Relaxed structures from a DFT study of the aqueous cleavage of the Mo-O bond of MoO2(OH)-OMoO2OH (a cluster model of MoO3) by NH3; 3 further explicit waters

They can include metastable forms and fragments. Learned potentials proposed many of the starting structures.

An intermediate (11 H, 2 Mo, 1 N and 10 O atoms, singlet), relaxed in B3LYP-D4 in a continuum of water:
24
pbc="F F F"
O 0.558 1.878 1.934
Mo -0.682 1.964 0.741
O -0.039 2.618 -0.729
O -2.134 3.034 1.299
O -1.215 0.319 0.37
Mo -1.098 -1.169 -1.261
O -0.639 -2.488 -2.237
O -2.801 -1.259 -1.225
O -0.677 0.29 -2.397
N -0.989 -2.434 0.556
O 1.531 -0.763 2.051
O 1.069 -0.987 -0.585
O 2.325 1.236 -1.464
H -2.324 3.139 2.248
H -0.532 1.192 -2.043
H -1.195 -1.887 1.397
H -1.678 -3.19 0.503
H -0.072 -2.87 0.688
H 2.47 -0.801 2.288
H 1.276 0.177 2.164
H 1.534 -0.198 -0.976
H 2.452 1.263 -2.425
H 1.6 1.872 -1.288
H 1.263 -0.937 0.391

An intermediate (11 H, 2 Mo, 1 N and 10 O atoms, singlet), relaxed in B3LYP-D4 in a continuum of water:
24
pbc="F F F"
O 2.5 -1.933 0.113
Mo 2.588 -0.551 -0.949
O 2.057 -1.011 -2.544
O 4.225 -0.003 -1.036
O 1.493 0.842 -0.278
Mo -0.189 1.617 0.06
O -0.737 2.104 -1.472
O 0.204 3.059 0.876
O -0.03 0.58 2.126
N -2.249 1.757 0.877
O -0.672 -1.26 -2.753
O -1.062 -0.417 -0.284
O 0.182 -2.009 1.518
H -0.725 -1.142 0.297
H 0.694 0.947 2.659
H -2.634 2.7 0.77
H -2.881 1.105 0.406
H -2.261 1.531 1.876
H 1.056 -2.155 1.08
H 0.312 -1.192 -2.794
H -0.945 -0.728 -1.233
H -0.042 -2.816 2.003
H -0.998 -0.624 -3.409
H 0.113 -0.402 2.092

The products' complex (11 H, 2 Mo, 1 N and 10 O atoms, singlet), relaxed in B3LYP-D4 in a continuum of water:
24
pbc="F F F"
O 0.915 -2.159 1.325
Mo 1.064 -2.733 -0.316
O -0.249 -2.058 -1.245
O 2.731 -2.106 -1.029
O 0.967 -4.452 -0.354
Mo -0.474 1.803 0.813
O -0.422 2.475 2.377
O -0.631 3.122 -0.254
O 1.26 1.172 0.561
N -2.704 1.662 0.931
O -1.031 0.475 -0.971
O 2.365 0.536 -1.723
O -0.901 -0.258 1.684
H 1.73 0.567 -2.456
H 1.642 0.937 -0.347
H -3.086 1.237 0.081
H -3.024 1.1 1.724
H -3.125 2.591 1.027
H -0.799 0.881 -1.821
H 3.264 -2.695 -1.589
H -0.726 -0.474 -1.028
H -0.184 -0.948 1.577
H -1.14 -0.253 2.624
H 2.559 -0.421 -1.592

The reactants' complex (11 H, 2 Mo, 1 N and 10 O atoms, singlet), relaxed in B3LYP-D4 in a continuum of water:
24
pbc="F F F"
O -0.382 -2.129 3.026
Mo 0.457 -1.377 1.713
O 1.955 -2.219 1.41
O 0.8 0.304 2.097
O -0.592 -1.392 0.167
Mo -1.366 -0.281 -1.216
O -2.453 -1.382 -1.922
O -2.331 0.716 -0.203
O -1.175 0.867 -2.756
N -1.537 1.874 2.263
O 0.418 -1.285 -2.295
O 0.456 1.168 -0.597
O 2.807 -1.463 -1.12
H 0.685 1.078 0.354
H 2.617 -1.733 -0.192
H -2.155 1.651 3.05
H -0.628 1.369 2.367
H -1.378 2.887 2.231
H -1.965 1.553 1.37
H -0.65 1.674 -2.629
H 0.587 -0.889 -3.165
H 1.272 0.938 -1.071
H 3.252 -0.605 -1.044
H 1.307 -1.327 -1.837
